* Hf8Ga2C3N3 (P-3m1), neutral H interstitial, 48-atom cell: r2SCAN largest displacement magnitude among host-lattice atoms 0.311 Å
* HfZr3S6Se2 (P1), neutral Se interstitial, 24-atom cell: r2SCAN+D3(BJ) largest displacement magnitude among host-lattice atoms 1.173 Å
* Zr4AuGa (P4/mcc), neutral Ga interstitial, 24-atom cell: r2SCAN largest displacement magnitude among host-lattice atoms 0.773 Å
* tugtupite (AlBeNa₄Si₄O₁₂Cl), neutral silicon self-interstitial (Siᵢ), 46-atom cell: r2SCAN largest displacement magnitude among host-lattice atoms 1.633 Å